SevenNet-0 (machine-learned potential) run on YScLa2O6 in P-3m1 finished: formation energy = -3.19 eV/atom